Computed values

rock-salt YbTe by LAK => enthalpy of formation -1.62 eV atom⁻¹
3R-LaCuO2 by BEEF-vdW => enthalpy of formation -2.38 eV atom⁻¹
LuSi (Cmcm) by OFR2 => enthalpy of formation -0.82 eV atom⁻¹
ZrAu2 (I4/mmm) by PBE+D3 => enthalpy of formation -0.62 eV atom⁻¹
Cu3PS4 (Pmn21) by revPBE+D3 => enthalpy of formation -0.26 eV atom⁻¹
Ti2AlC MAX phase by vdW-DF-cx => enthalpy of formation -0.77 eV atom⁻¹
pyromorphite (Pb5(PO4)3Cl) by r²SCAN, corrected for spin-orbit coupling => enthalpy of formation -1.96 eV atom⁻¹
Tl2O3 (Ia-3) by HSE06, corrected for spin-orbit coupling => enthalpy of formation -0.55 eV atom⁻¹; vs experimental value: formation enthalpy = -394.6 kJ/mol, or -0.818 eV/atom (Mn2O3 type (D5_3), 298 K)